Computed values

PET-MAD corrected by r2SCAN, by classical dynamics predicts that Cu7S4 (space group P1) (element: Cu, temperature: 500, vacancies: 0) has a base-10 logarithm of the copper tracer diffusion coefficient (or its upper limit) in the pristine crystal at 500 K from molecular dynamics using a DFT-corrected interatomic potential of -5.57 cm²/s and a Cu diffusion activation energy E_a (pristine crystal, MD with a DFT-corrected MLIP) of 0.21 eV.